Ni2MgK3F9 in P-3m1 by r²SCAN+U => Néel transition temperature 60 K, mean-field transition temperature TMF 135 K, Curie-Weiss temperature θCW -142 K, magnon energy bandwidth 35 meV, speed of the fastest magnons 12 km/s, lowest magnon propagation speed 3.4 km/s
Mn4Te3Se in P-6m2 by r²SCAN shifted to the HSE06 gap => refractive index extrapolated to infinite wavelength 3.26, electronic part of the relative permittivity (εel) 10.6, index of refraction at 589 nm 4.16, Δn(λ → ∞) 0.017, birefringence at 589 nm 0.170, threshold energy for direct absorption of 1 per micrometer 1.93 eV
UNiSrSe3 in Cmcm by r2SCAN => magnitude of the Ni quadrupole coupling constant 7.75 MHz, highest zero-field quadrupole resonance frequency of the Ni nuclei 3.88 MHz
Hf in P6/mmm by r2SCAN => σ_abs/V for a small spherical nanoparticle in water at λ = 400–700 nm 12 μm²/μm³, σ_abs/V for a small spherical nanoparticle in water at λ = 700–1350 nm 5.1 μm²/μm³
Pt3Ta4S16 in C2/m by r²SCAN+rVV10 => density of states at the Fermi energy including spin-orbit interaction 0.10 per eV per atom, cohesive energy with SOC 5.02 eV atom⁻¹
Ga4La3Ge4 in P2/m by r2SCAN => elastic constant C11 110 GPa, elastic constant C12 41.2 GPa, elastic constant C13 33.1 GPa, elastic constant C22 151 GPa, elastic constant C23 38.5 GPa, elastic constant C33 134 GPa
IrRhW in P21/m by r2SCAN => product of resistivity and electron mean free path along the least favourable axis 18.5 ×10⁻¹⁶ Ω m²
Al3AuNi4 in P4/mmm by r2SCAN => enthalpy of formation -0.50 eV atom⁻¹
RbAg2HfF8 in C2/m by r2SCAN => abs(m_spin) on Ag (SOC) 0.29 Bohr magnetons, net spin magnetic moment including spin–orbit interaction 0.98 μB per formula unit
ZnGdFrSe3 in Cmcm by r²SCAN+rVV10 => atomic volume 30.8 Å3/atom
Ni2GeTe in Pmmn by r2SCAN => Te 5s electron count per atom (filled states) 1.8, mean energy of the filled tellurium 5s states measured from the Fermi level -12.50 eV, Te 5p electron count per atom (filled states) 4.2, mean energy of the filled tellurium 5p states measured from the Fermi level -4.70 eV
RuCa3LiO6 in R-3c by r2SCAN => G 63.6 GPa, modulus of elasticity 161 GPa, Poisson ratio 0.26, ρ 4.11 g/cm³, bulk modulus 114 GPa, universal elastic anisotropy (AU) 0.11
Ca2Pd4Ga3Sn in P-4m2 by r2SCAN => product of resistivity and electron mean free path along the least favourable axis 24.1 ×10⁻¹⁶ Ω m²
SnGaAgTe4 in I-4 by r²SCAN+rVV10 => atomic volume 32.9 Å3/atom
PbAgTb in P63mc by r2SCAN => ε″ (interband, 3 eV) 15, ε″ (interband, 5 eV) 7.4
BiPd5Mg2 in Pbam by r2SCAN => average interband ε₂ between 800 and 2500 nm 48